Task: estimate the HSE06-D3(BJ)//r2SCAN+rVV10 result for the etch step (*Ge)(*Si)(*SiH)SiF + HF(g) + H2O(g) → (*Ge)(*SiH)SiF2 + *SiH + H2O(g) (HF breaking the Si-Si back bond, with H2O as the proton's relay; Ge in place of one of the site's Si neighbours) on Si(100)-(2×1), with one H on each dimer atom (1.18 nm² cell) (remark: not checked against measurements).
Answer: coadsorption energy of the two molecules before reaction (negative = bound) -0.78 eV, overall reaction energy, separated reactants to separated products -0.67 eV, energy of the adsorbed product state with respect to the separated reactants -0.98 eV and product desorption energy 0.30 eV

Task: estimate the RPBE//r2SCAN+rVV10 result for the etch step (*O)3SiBr + HF(g) + H2O(g) → (*O)3SiF + HBr(g) + H2O(g) (HF replacing Br, with H2O as the proton's relay) on OH-terminated SiO2(101) (α-cristobalite, single silanols, 4.9 OH nm⁻²) (1.63 nm² surface cell) (remark: not checked against measurements).
Answer: coadsorption energy E_coads of both reactant molecules (negative = bound) -0.77 eV, overall reaction energy (isolated reactants to isolated products) -0.65 eV, energy change on forming the adsorbed products from the separated reactants -0.72 eV and ΔE_des for removal of both gas-phase products 0.07 eV